DFT-r2SCAN gives NbZrTa2N4 in Pmm2 (in the HfZrTa2N4 lattice) a density of states within about 0.2 eV of the Fermi level of 0.324 states/eV per atom.
optB88-vdW gives B11 TiAg in P4/nmm (remark: doubtful) a density of states within about 0.2 eV of the Fermi level of 0.576 states/eV per atom and a mean Fermi velocity of 2.521 10⁵ m/s.
r²SCAN-L predicts that Nb5Cr in Cmmm (remark: doubtful: the average over energy may be far from the value at the Fermi level itself, and can even change the other way) has a density of states within about 0.2 eV of the Fermi level of 1.286 states/eV per atom.
revTPSS predicts that YFeSi in P4/nmm has a density of states within about 0.2 eV of the Fermi level of 0.807 states/eV per atom.